Computed values

According to PBEsol on rescaled r2SCAN geometries, an unsupported (111) film with a thickness of 1.14 nm, made of cubic tantalum(III) nitride [Fm-3m] (9 atomic planes thick, tantalum outermost on each side) (remark: not checked against measurements) has an excess energy over the bulk crystal (0 K, surplus atoms referred to Ta metal) of 0.302 eV/atom and an excess energy per nominal surface area (0 K, surplus atoms referred to Ta metal) of 2.62 J/m².

At the DFT-r2SCAN level, an unsupported nanowire of diameter 0.46 nm with its axis along [110], made of tetragonal diplatinum silicide [I4/mmm] (6-atom Pt4Si2 repeat unit) (remark: not checked against measurements; partly reconstructed from the ideal cut) shows an excess energy over the bulk crystal (0 K) of 1.386 eV/atom and an excess energy per nominal surface area (0 K) of 1.65 J/m².